Calculated properties

PBEsol run on CoNi2 in C2/c, (010) face, 11.0 Å thin film finished: density of electronic states g(E) within roughly 0.2 eV on either side of the Fermi level = 1.275 states/eV per atom, spin polarization around the Fermi energy = -75.46 %, largest local spin magnetic moment μ_spin = 1.967 μB
r²SCAN run on W2Pt4Ni3, film with its surfaces parallel to the (100) planes, ~8 Å thick, indexed on the ordered crystal's axes, outermost Ni replaced by Pd finished: density of electronic states g(E) within roughly 0.2 eV on either side of the Fermi level = 0.748 states/eV per atom
LDA run on NiCu4Al2 in R3m, (11-20) face, 5.3 Å thin film finished: density of electronic states g(E) within roughly 0.2 eV on either side of the Fermi level = 0.488 states/eV per atom
TASK run on Zr3CuAl3Si2 in P-62m, (10-10) face, 11.6 Å thin film finished: density of electronic states g(E) within roughly 0.2 eV on either side of the Fermi level = 0.445 states/eV per atom
PBEsol+SOC run on MnPd4 in I4/m (remark: not the ground state) finished: density of electronic states g(E) within roughly 0.2 eV on either side of the Fermi level = 1.106 states/eV per atom, largest local spin magnetic moment μ_spin = 3.882 μB, largest absolute orbital contribution to an atom's magnetic moment = 0.015 μB
BLYP run on Hf2Al in I4/mcm, (100) face, 10.1 Å thin film finished: density of electronic states g(E) within roughly 0.2 eV on either side of the Fermi level = 0.861 states/eV per atom
r²SCAN run on Ti3AsSe3 in P6_3/m, (0001) face, 5.3 Å thin film finished: density of electronic states g(E) within roughly 0.2 eV on either side of the Fermi level = 0.584 states/eV per atom
LDA run on Ir4Cu in I4/m finished: density of electronic states g(E) within roughly 0.2 eV on either side of the Fermi level = 0.877 states/eV per atom
GAM run on V4AuCuC2 in P-6m2 finished: density of electronic states g(E) within roughly 0.2 eV on either side of the Fermi level = 0.733 states/eV per atom
r²SCAN+rVV10 run on TiBi2 in I4/mcm, (101) face, 4.5 Å thin film finished: density of electronic states g(E) within roughly 0.2 eV on either side of the Fermi level = 0.635 states/eV per atom
HSE06 run on AuAsTe in C2/m, (100) face, 11.8 Å thin film finished: density of electronic states g(E) within roughly 0.2 eV on either side of the Fermi level = 0.380 states/eV per atom
r²SCAN+rVV10 run on La2NiAgZn in P21/m, (001) surface, 13.8 Å film finished: density of electronic states g(E) within roughly 0.2 eV on either side of the Fermi level = 0.735 states/eV per atom
r²SCAN run on Ca2Fe2Ge2N in C2/m, (010) face, 7.9 Å thin film finished: density of electronic states g(E) within roughly 0.2 eV on either side of the Fermi level = 0.688 states/eV per atom
MS-B86bl run on Ta4WRu in P4/mmm finished: density of electronic states g(E) within roughly 0.2 eV on either side of the Fermi level = 0.494 states/eV per atom
r²SCAN run on Ru3Rh3Co in R3m, (11-20) face, 6.6 Å thin film finished: density of electronic states g(E) within roughly 0.2 eV on either side of the Fermi level = 1.075 states/eV per atom, spin polarization around the Fermi energy = -9.15 %, largest local spin magnetic moment μ_spin = 2.229 μB
PBEsol run on Nb4Ru5Co in C2/m, (010) surface, 8.4 Å film finished: density of electronic states g(E) within roughly 0.2 eV on either side of the Fermi level = 1.004 states/eV per atom
v2-sregTM run on ScAsTe in P4/nmm finished: density of electronic states g(E) within roughly 0.2 eV on either side of the Fermi level = 0.341 states/eV per atom
PBEsol run on NiAu2Zn2 in C2/m, (001) face, 15.9 Å thin film finished: density of electronic states g(E) within roughly 0.2 eV on either side of the Fermi level = 0.421 states/eV per atom
vdW-DF run on Nb2W, film with its surfaces parallel to the (001) planes, ca. 10 Å thick finished: density of electronic states g(E) within roughly 0.2 eV on either side of the Fermi level = 1.325 states/eV per atom
OFR2 run on InTeS2 in R-3m finished: density of electronic states g(E) within roughly 0.2 eV on either side of the Fermi level = 0.365 states/eV per atom, average v_F = 5.081 10⁵ m/s
N12 run on TiTaW2 in F-43m, (110) face, 6.7 Å thin film finished: density of electronic states g(E) within roughly 0.2 eV on either side of the Fermi level = 1.301 states/eV per atom
r²SCAN run on Ag8P in I4/mmm, (110) face, 12.1 Å thin film finished: density of electronic states g(E) within roughly 0.2 eV on either side of the Fermi level = 0.296 states/eV per atom
r²SCAN run on AuIn, film with its surfaces parallel to the (001) planes, ~13 Å thick, outermost In replaced by Sn (remark: doubtful) finished: density of electronic states g(E) within roughly 0.2 eV on either side of the Fermi level = 0.391 states/eV per atom
HSE06 run on DyTiGe, film with its surfaces parallel to the (001) planes, ~8 Å thick, outermost Dy replaced by Sc finished: density of electronic states g(E) within roughly 0.2 eV on either side of the Fermi level = 0.237 states/eV per atom, spin polarization around the Fermi energy = 60.68 %, largest local spin magnetic moment μ_spin = 0.784 μB
r²SCAN+rVV10 run on Ni7GaAs2 in I4/mmm, (100) face, 7.2 Å thin film (remark: doubtful: the cells may differ in a second way, such as a distortion that only some of them made, so their differences needn't come from the stated change) finished: density of electronic states g(E) within roughly 0.2 eV on either side of the Fermi level = 0.856 states/eV per atom
r²SCAN+SOC run on Cs2TcBr4I2 in I4/mmm, (100) face, 7.8 Å thin film finished: density of electronic states g(E) within roughly 0.2 eV on either side of the Fermi level = 1.352 states/eV per atom
r²SCAN run on BaAu2InSn, film with its surfaces parallel to the (100) planes, ~9 Å thick, outermost Au replaced by Ag (remark: doubtful) finished: density of electronic states g(E) within roughly 0.2 eV on either side of the Fermi level = 0.428 states/eV per atom
r²SCAN+rVV10 run on Zr5NiZn4 in P4/mmm, (101) face, 9.6 Å thin film finished: density of electronic states g(E) within roughly 0.2 eV on either side of the Fermi level = 0.831 states/eV per atom
HSE06 run on GaAl5 in P-6m2 (remark: doubtful) finished: density of electronic states g(E) within roughly 0.2 eV on either side of the Fermi level = 0.373 states/eV per atom
optPBE-vdW run on Sc4FeTe in C2/c, (001) face, 10.1 Å thin film finished: density of electronic states g(E) within roughly 0.2 eV on either side of the Fermi level = 1.069 states/eV per atom
SG4 run on Ag2V3S6Te in P-62m, (10-10) face, 9.4 Å thin film finished: density of electronic states g(E) within roughly 0.2 eV on either side of the Fermi level = 0.441 states/eV per atom
rMGGAC run on BaPdInGa in R3m finished: density of electronic states g(E) within roughly 0.2 eV on either side of the Fermi level = 0.727 states/eV per atom, average v_F = 4.452 10⁵ m/s